| formula | space group | system | functional | remark | result |
|---|---|---|---|---|---|
| W4Cr | I4/m | - | DFT-PBEsol | - | lowest zone-center optical phonon frequency (negative if imaginary) 143.6 cm-1 |
| Cs2RuClBr5 | I4mm | - | optB88-vdW | - | net spin moment 0.2 μ_B/atom |
| Zr3Ti6CN2 | C2/m | +2.4% biaxial strain in the (001) plane | DFT-r2SCAN | - | d_max from C to its first coordination shell 2.349 Å; lattice strain perpendicular to the (001) planes -1.400 % |
| AuNa₄Br₂Cl | P2/m, monoclinic | - | DFT-PBEsol | - | lowest zone-center optical phonon frequency (negative if imaginary) 39.65 cm-1; average ε∞ 3.561; directionally averaged long-wavelength refractive index 1.887 |
| FeB₂ | Pmmn, orthorhombic | - | PBEsol+DMFT | - | maximum dynamically screened moment of a d shell in the paramagnetic state 0.121 μB; largest instantaneous d-shell moment m_inst 1.672 μB; quasiparticle mass renormalization 1.242 |
| IrBaGe | P4/nmm, tetragonal | -3% biaxial strain parallel to (001) | DFT-PBEsol | - | lowest zone-center optical phonon frequency (negative if imaginary) 64.35 cm-1 |
| ottemannite (Sn₂S₃) | - | - | DFT-HSE06 | - | lowest zone-center optical phonon frequency (negative if imaginary) 22.71 cm-1 |
| MgScIrCu | F-43m | - | DFT-HSE06 | - | V/N 16 Å^3/atom |
| LaNiPdAs2 | I-4m2 | +0.5% biaxial strain in the (110) plane | DFT-r2SCAN | - | density of states within about 0.2 eV of the Fermi energy 0.374 states/eV per atom; energy relative to the unstrained structure 0.429 meV per atom; mean in-plane stress σ∥ (positive = tensile) 0.707 GPa |
| AuRb₃CsBr₃ | Amm2, orthorhombic | - | DFT-PBEsol | - | modulus of rigidity (Hill average) 6.13 GPa; VRH-averaged elastic modulus E 15.84 GPa; highest zone-center phonon frequency of the computed cell 89.25 cm-1; ΔE_mix vs. Cmmm Cs₄AuBr₃ and Cmmm Rb₄AuBr₃ 2.315 meV per atom; VRH Poisson's ratio 0.292; longitudinal sound speed in the polycrystalline material 2.254 km/s |
| Au₈FeMnSc₂ | I4/mmm, tetragonal | - | DFT-r2SCAN | - | formation energy per atom -0.5 eV atom⁻¹ |
| Zr₃N₂S | P6₃/mmc, hexagonal | - | DFT-r2SCAN | - | density of states within about 0.4 eV of the Fermi energy 0.289 states/eV per atom |
| Cs2ThBr2I4 | C2/m | - | DFT-r2SCAN | - | computed Eg 3.7 eV |
| HgCs₂I | Cmcm, orthorhombic | - | DFT-PBEsol | - | lowest zone-center optical phonon frequency (negative if imaginary) 10.97 cm-1 |
| Ga₂CuAuTe₂Se₂ | C2, monoclinic | - | WC | doubtful: it includes the strain energy of another functional's geometry | formation energy per atom -0.2 eV atom⁻¹ |
| ZnCuY₂ | P4/mmm, tetragonal | - | DFT-HSE06 | - | density of states within about 0.2 eV of the Fermi energy 0.592 states/eV per atom; average band velocity magnitude at EF 4.371 10⁵ m/s; modulus of rigidity (Hill average) 36.69 GPa; VRH-averaged elastic modulus E 92.43 GPa; elastic stiffness c11 108.6 GPa; elastic stiffness c12 40.32 GPa |
| Ge₃C | R3m, rhombohedral | -0.75% [112̄0] uniaxial strain | DFT-r2SCAN | doubtful | electron-phonon mass enhancement parameter λ 0.213; conduction-electron mean free path at 300 K 13.10 nm |
| Mg3ZnO4 | C2/m | - | optB88-vdW | - | V/N 10 Å^3/atom |
| AuNbTi | P4/nmm, tetragonal | uniaxially strained by +2.4% along [100], zero transverse strain | r2SCAN+rVV10 | - | density of states within about 0.2 eV of the Fermi energy 0.869 states/eV per atom; energy relative to the unstrained structure 6.418 meV per atom; uniaxial stress σ (positive in tension) 5.012 GPa |
| NiV₃Hf₂ | R3̄m, rhombohedral | - | DFT-r2SCAN | - | formation energy per atom -0.2 eV atom⁻¹ |
| BeGaAlSe4 | I-4 | -0.8% biaxial strain in the (001) plane | WC | - | computed minimum direct band gap 1.772 eV |
| Cu2Bi2O2SSe | P4mm | +2.4% uniaxial strain along [001] | rVV10 | - | lowest zone-center optical phonon frequency (negative if imaginary) 38.93 cm-1 |
| NiPtIr₂ | I4̄m2, tetragonal | +1.5% biaxial strain parallel to (001) | HSEsol | - | V/N 13 Å^3/atom |
| La3LuS4F4 | Imm2 | - | DFT-r2SCAN | - | formation energy per atom -3.3 eV atom⁻¹ |